| Formula | Space group | Functional | Result |
|---|---|---|---|
| Sr2Pd4AuAs3 | No. 115 | r²SCAN | interband ε2 (0.5 eV) 46; interband ε2 (0.75 eV) 33; interband ε2 (1 eV) 24; interband ε2 (1.25 eV) 16; interband ε2 (1.5 eV) 13; interband ε2 (2 eV) 13 |
| BaPt2BiSb | P21/m | r2SCAN+rVV10 | interband ε2 (0.5 eV) 64; interband ε2 (0.75 eV) 39; interband ε2 (1 eV) 26; interband ε2 (1.25 eV) 21; interband ε2 (1.5 eV) 17; interband ε2 (2 eV) 11 |
| Y2Ir2ZnAl | No. 72 | r²SCAN | interband ε2 (0.5 eV) 49; interband ε2 (0.75 eV) 33; interband ε2 (1 eV) 32; interband ε2 (1.25 eV) 31; interband ε2 (1.5 eV) 30; interband ε2 (2 eV) 19 |
| Hf2Co3Si | No. 194 | r²SCAN | interband ε2 (3 eV) 20; interband ε2 (5 eV) 9.7 |